Calculated properties

[PBE0-D3(BJ)] gas-phase reaction SO2Cl2 → SOCl2 + O: S-O bond length to the leaving ligand in the reactant = 1.416 Å, total Wiberg-Mayer bond index to the leaving ligand = 1.25, relaxed stretching force constant of the bond being broken = 1140 N/m, QTAIM charge of the leaving ligand in the reactant = -1.28 e, vertical bond dissociation energy, electronic energy only = 406 kJ/mol
[PBE0-D3(BJ)] gas-phase reaction S(OH)2 → S(OH) + OH: S-O bond length to the leaving ligand in the reactant = 1.637 Å, total Wiberg-Mayer bond index to the leaving ligand = 0.92, relaxed stretching force constant of the bond being broken = 420 N/m, QTAIM charge of the leaving ligand in the reactant = -0.56 e, vertical bond dissociation energy, electronic energy only = 318 kJ/mol